First-principles data

Within r2SCAN+rVV10, the reaction C4H9S* + H2 → BuSH + H* at a full inhibitor layer of butanethiol (bound by BuSH → C4H9S* + H*; 5.1 per nm²) on bare C54-TiSi2(001) (1.57 nm² cell) (remark: this method missed its lab check on layers' densities and losses; a higher saddle may lie on the way; the slab has a lower form) is found to have a barrier height measured from the adsorbed state of 0.79 eV and a transition-state level, with the zero of energy at the separated reactants of 0.76 eV.
The reaction C4H9S* → C4H8 + SH* at a full inhibitor layer of butanethiol (bound by BuSH → C4H9S* + H*; 2.5 per nm²) on bare (100) face of TiC (in-plane cell area 1.21 nm²) was studied in r2SCAN+rVV10 (remark: this method missed its lab check on layers' densities and losses), where its activation energy Ea equals 1.51 eV.
Within rev-vdW-DF2//r2SCAN+rVV10, the reaction Ru(chd)(CO)3 → Ru(chd)(CO)2* + CO* (Ru(chd)(CO)3 = tricarbonyl(1,3-cyclohexadiene)ruthenium) on disordered RuO2/Ru(0001) with 3.8 OH nm⁻², a stand-in for ruthenium's native oxide (in-plane cell area 1.57 nm²) (remark: r2SCAN+rVV10 missed its lab check on barriers; a lower, reacted state exists; its electronic state is in doubt; one patch of a glass that a learned potential made) is found to have a barrier height measured from the adsorbed state of 0.92 eV.
The reaction 2 SiC4H11O3* → SiC4H12O3* + C4H9 + SiHO3* at a full inhibitor layer of butyltrihydroxysilane (bound by Si(nBu)(OH)3 → SiC4H11O3* + ½ H2; 5.1 per nm²) on bare Ru(0001) (1.57 nm² cell) was studied in optB88-vdW//r2SCAN+rVV10 (remark: r2SCAN+rVV10 missed its lab check on layers' densities and losses), where its activation energy Ea equals 2.63 eV.
The reaction Mo(NMe2)4 → Mo(NMe2)3* + NMe2* (Mo(NMe2)4 = tetrakis(dimethylamido)molybdenum) on amorphous HfO2 with 6.7 OH per nm² (1.19 nm² cell) was studied in HSE06-D3(BJ)//r2SCAN+rVV10 (remark: r2SCAN+rVV10 missed its lab check on barriers; a lower path may exist; a spin crossing wasn't calculated; a structure isn't fully relaxed; crowded by its periodic images; one patch of a glass that a learned potential made; other bonds change too; the path was followed in a higher electronic state), where its barrier height measured from the adsorbed state equals 1.48 eV and its transition-state level, with the zero of energy at the separated reactants equals 0.09 eV.
The reaction MoF6 → MoF5* + F* on hydroxylated (0001) surface of hexagonal La2O3 with 10.0 OH groups per nm² (in-plane cell area 1.20 nm²) was studied in r2SCAN+rVV10 (remark: this method missed its lab check on barriers; includes a surface proton's move; other bonds change too; the slab has a lower form; the surface has many forms, and lower ones may exist), where its barrier height measured from the adsorbed state equals 0.83 eV.
Within rev-vdW-DF2//r2SCAN+rVV10, the reaction Mo(CO)5* + H2 → Mo(CO)4(H2)* + CO on methylated amorphous SiO2 (a model of SiOCH), with 2.8 Si-CH3 and 1.4 OH per nm², carrying the product of Mo(CO)6 → Mo(CO)5* + CO (1.45 nm² cell) (remark: not checked against measurements; one patch of a glass that a learned potential made; the ligand could probably leave far faster unaided; the slab may have a lower form) is found to have a barrier height measured from the adsorbed state of 1.39 eV and a transition-state level, with the zero of energy at the separated reactants of 1.29 eV.
The reaction Mo(PhEt)2 → Mo(PhEt)* + PhEt (Mo(PhEt)2 = bis(ethylbenzene)molybdenum) on amorphous Si3N4 with 4.3 F and 4.3 NH per nm² (1.16 nm² cell) was studied in optB88-vdW//r2SCAN+rVV10 (remark: r2SCAN+rVV10 missed its lab check on barriers; a lower path may exist; crowded by its periodic images; from a constrained structure, not a true saddle; its edge-sharing tetrahedra may be unusually reactive; one patch of a glass that a learned potential made; the slab has a lower form), where its barrier height measured from the adsorbed state equals 1.99 eV.
Within optB88-vdW//r2SCAN+rVV10, the reaction C5H7O2* + H2 → Hacac + H* at a full inhibitor layer of acetylacetone (enol) (bound by Hacac → C5H7O2* + ½ H2; 2.4 per nm²) on clean (111) facet of Pt (in-plane cell area 1.67 nm²) (remark: r2SCAN+rVV10 missed its lab check on layers' densities and losses; the saddle may be that of another motion) is found to have a barrier height measured from the adsorbed state of 0.54 eV, a transition-state level, with the zero of energy at the separated reactants of 0.44 eV and a largest barrier from any local minimum along the path of 0.92 eV.
Within rev-vdW-DF2//r2SCAN+rVV10, the reaction NiCp2 → Ni(C5H5)* + C5H5* (NiCp2 = bis(cyclopentadienyl)nickel) on bare (100) face of TiN (in-plane cell area 1.16 nm²) (remark: r2SCAN+rVV10 missed its lab check on barriers; from a constrained structure, not a true saddle; the adsorbed molecule has a nearly broken bond) is found to have a barrier height measured from the adsorbed state of 0.42 eV.
The reaction Ru(EtCp)* + H2 → RuH(EtCp)* + H* (with that H on an atom that held the fragment) on amorphous Al2O3 with adsorbed O-Ru(EtCp)* (OH density 7.2 per nm²) from the reaction of Ru(EtCp)(dmpd) with O-H* that releases dimethylpentadiene (Hdmpd) (in-plane cell area 1.11 nm²) was studied in rev-vdW-DF2//r2SCAN+rVV10 (remark: not checked against measurements; a bond of the adsorbed molecule is much longer than in the gas; one patch of a glass that a learned potential made; the slab has a lower form), where its barrier height measured from the adsorbed state equals 0.77 eV.
Within ωB97M-V//r2SCAN+rVV10, the reaction MoOF3* + H2 → MoHOF2* + HF on native W oxide modelled as amorphous WO3 at an OH density of 4.1 nm⁻², after the reaction O-H* + MoOF4 → O-MoOF3* + HF (in-plane cell area 1.46 nm²) (remark: not checked against measurements; one patch of a glass that a learned potential made; the precursor's own reaction is doubtful) is found to have a barrier height measured from the adsorbed state of 1.60 eV, a transition-state level, with the zero of energy at the separated reactants of 1.58 eV, a final-state energy with products adsorbed, relative to reactants at infinite separation of 1.07 eV, an overall reaction energy, separated reactants to separated products of 1.40 eV, an energy of the separated products relative to the separated reactants, with surface annealing of 1.01 eV and a product desorption energy of 0.33 eV.
The reaction [C4H9S]* + Ru(EtCp)2 → EtCp* + [C4H9S]Ru(EtCp) (Ru(EtCp)2 = bis(ethylcyclopentadienyl)ruthenium) at a full inhibitor layer of butanethiol (bound by BuSH → C4H9S* + ½ H2; 5.9 per nm²) on clean (100) facet of Cu (in-plane cell area 1.01 nm²) was studied in optB88-vdW//r2SCAN+rVV10 (remark: not checked against measurements; a surface atom is drawn up, over an unknown barrier; an inhibitor lifts off the surface, over an unknown barrier; crowded by its periodic images; from a constrained structure, not a true saddle), where its barrier height measured from the adsorbed state equals 4.55 eV.
The reaction C2H5S* + H2O → EtSH + OH* at a full inhibitor layer of ethanethiol (bound by EtSH → C2H5S* + ½ H2; 6.1 per nm²) on clean (110) facet of W (in-plane cell area 1.48 nm²) was studied in r2SCAN+rVV10 (remark: this method missed its lab check on layers' densities and losses), where its barrier height measured from the adsorbed state equals 0.40 eV, its transition-state level, with the zero of energy at the separated reactants equals 0.28 eV, its final-state energy with products adsorbed, relative to reactants at infinite separation equals 0.07 eV, its overall reaction energy, separated reactants to separated products equals 1.47 eV and its product desorption energy equals 1.40 eV.
The reaction C6H11* + H2O → C6H12O + H* at a full inhibitor layer of 3-hexyne (bound by hexyne + H* → C6H11*; 2.8 per nm²) on Co native oxide surface model: wurtzite CoO(0001), 5.7 OH/nm², all bridging (in-plane cell area 1.40 nm²) was studied in r2SCAN+rVV10 (remark: this method missed its lab check on layers' densities and losses; a higher saddle may lie on the way; a lower path may exist; includes a rearrangement of the surface), where its barrier height measured from the adsorbed state equals 2.15 eV.
Within r2SCAN+rVV10, the reaction Ge-H* + Si3H8 → Ge-SiH3* + SiH3(SiH3) on Si0.5Ge0.5(100)-(2×1), with one H on each dimer atom (1.22 nm² cell) (remark: this method missed its lab check on barriers; one random arrangement of the alloy) is found to have a barrier height measured from the adsorbed state of 2.12 eV and a transition-state level, with the zero of energy at the separated reactants of 1.67 eV.
The reaction Ru(EtCp)2 → C14H17Ru* + H* (by C-H scission; Ru(EtCp)2 = bis(ethylcyclopentadienyl)ruthenium) at a full inhibitor layer of (dimethylamino)trimethylsilane (bound by SiMe3(NMe2) → SiC5H14N* + ½ H2; 2.0 per nm²), less one molecule per cell, on clean (111) facet of Rh (in-plane cell area 0.99 nm²) was studied in r2SCAN+rVV10 (remark: not checked against measurements; crowded by its periodic images; r2SCAN+rVV10's magnetism here may be an artefact), where its barrier height measured from the adsorbed state equals 0.68 eV.
The reaction MoOCl3* + H2 → MoHOCl2* + HCl on amorphous TiO2 (4.1 OH per nm²) that has undergone O-H* + MoOCl4 → O-MoOCl3* + HCl (in-plane cell area 1.46 nm²) was studied in rev-vdW-DF2//r2SCAN+rVV10 (remark: not checked against measurements; an unconfirmed saddle; one patch of a glass that a learned potential made), where its barrier height measured from the adsorbed state equals 0.75 eV and its transition-state level, with the zero of energy at the separated reactants equals 0.69 eV.
The reaction Mo(cht)(CO)2* + H2 → Mo(cht)(CO)(H2)* + CO on Si(100)-(2×1), with one H on each dimer atom, carrying the product of Mo(cht)(CO)3 → Mo(cht)(CO)2* + CO (in-plane cell area 1.18 nm²) was studied in rev-vdW-DF2//r2SCAN+rVV10 (remark: not checked against measurements; the saddle may be that of another motion), where its barrier height measured from the adsorbed state equals 1.86 eV and its transition-state level, with the zero of energy at the separated reactants equals 1.80 eV.
The reaction RuCp2 → Ru(C5H5)* + C5H5* (RuCp2 = bis(cyclopentadienyl)ruthenium) on clean (0001) facet of Co (in-plane cell area 0.84 nm²) was studied in r2SCAN+rVV10 (remark: this method missed its lab check on barriers; a higher saddle may lie on the way; crowded by its periodic images; the adsorbed molecule has a nearly broken bond), where its barrier height measured from the adsorbed state equals 0.92 eV.
Within r2SCAN+rVV10, the reaction Ru(cymene)(chd·H)* + H2 → RuH(cymene)(chd·H)* + H* (with that H on an atom that held the fragment) on hydroxylated monoclinic ZrO2(-111), with 4.5 bridging OH per nm², carrying the product of O-H* + Ru(cymene)(chd) → O-Ru(cymene)(chd·H)* (in-plane cell area 1.33 nm²) (remark: not checked against measurements; a lower path may exist) is found to have a barrier height measured from the adsorbed state of 0.84 eV and a transition-state level, with the zero of energy at the separated reactants of 0.71 eV.
Within rev-vdW-DF2//r2SCAN+rVV10, the reaction Mo(NtBu)2(NMe2)* + H2 → MoH(NtBu)(NHtBu)(NMe2)* on Cu2O(100) with 5.6 bridging OH per nm² (a model of copper's native oxide), carrying the product of O-H* + Mo(NtBu)2(NMe2)2 → O-Mo(NtBu)2(NMe2)* + HNMe2 (1.43 nm² cell) (remark: not checked against measurements; a higher saddle may lie on the way) is found to have a barrier height measured from the adsorbed state of 0.83 eV and a transition-state level, with the zero of energy at the separated reactants of 0.75 eV.
The reaction Ge-H* + MoF6 → Ge-F* + MoHF5 on Ge(100)-(2×1), with one H on each dimer atom (1.28 nm² cell) was studied in rev-vdW-DF2//r2SCAN+rVV10 (remark: r2SCAN+rVV10 missed its lab check on barriers; a higher saddle may lie on the way; an electron probably moves on adsorption; the path was followed in a higher electronic state), where its barrier height measured from the adsorbed state equals 1.02 eV.
The reaction MoF6 → MoF5* + F* at a full inhibitor layer of butylphosphonic acid (bound by BuPO3H2 → PC4H10O3* + ½ H2; 5.9 per nm²) on clean (110) facet of Mo (in-plane cell area 1.54 nm²) was studied in optB88-vdW//r2SCAN+rVV10 (remark: not checked against measurements; a structure isn't fully relaxed; from a constrained structure, not a true saddle; its electronic state is in doubt; the adsorbed precursor is ionized, so this holds only at about one per cell; the inhibitors move aside, over an unknown barrier), where its barrier height measured from the adsorbed state equals 6.41 eV.